DFT results

Calculations on FePt₂Ni in P4/mmm, No. 123 ([100], [001] shear strain component = +2.25%) with revPBE yield a magnetization M of 1.20 μ_B/atom.
Calculations on Sc₃Co₂Si₃ in Cmcm, No. 63 with DFT-PBE yield a magnetization M of 0.00 μ_B/atom.
Calculations on BaNi₂P₂O₈ in R3̄, No. 148 ((101̄0) in-plane biaxial strain of +1%) with DFT (r2SCAN) yield a magnetization M of 0.00 μ_B/atom.
Calculations on a two-dimensional crystal of cobalt bromide (isotropic in-plane strain of +1.5%) with DFT-PBE yield a magnetization M of 1.00 μ_B/atom.